- hexagonal close-packed Ru, at T = 300 K: r²SCAN force from third-order IFCs as % of that from second-order IFCs at classical thermal displacements 12, four-phonon share of heat-carrying phonon scattering in per cent 12, coherence contribution to lattice thermal conductivity in percent 0.00
- CdInSbSe (R3m), at 300 K: r²SCAN+rVV10 a-axis κ$_{ph}$ within one 100 nm crystallite 3.1 W m⁻¹ K⁻¹, b-axis κ$_{ph}$ within one 100 nm crystallite 3.1 W m⁻¹ K⁻¹, κ$_{L}$ along c in a single 100 nm grain 2.6 W m⁻¹ K⁻¹